Calculated properties

Calculations on PtTiTe4 (C2/m, No. 12) with PBE+D3(BJ) (remark: doubtful: the cell and its end members may not have kept one structure) yield an alloy formation enthalpy from the P-3m1 parent compounds PtTe2 and TiTe2 of 122.0 meV per atom.